DFT results

Ta-decorated Σ3 (111)[1$\bar{1}$0] STGB of BCC Mo, substitutional (Mo replaced), solute loading 5.82 atoms per nm² by LAK + Landauer transport (remark: the same calculation in r2SCAN missed its lab check on pure metals' clean boundaries; the solute hardly binds there; the solute's site lies off the boundary plane; the functionals differ widely on the added resistance; may not be converged) → additional specific resistance due to the solute 0.090 fΩ m², resistance–area product (RA) 0.897 fΩ m², electron reflection coefficient R (mean) 51.0 %, ballistic Landauer conductance per unit area 0.5689 ×10¹⁵ S/m²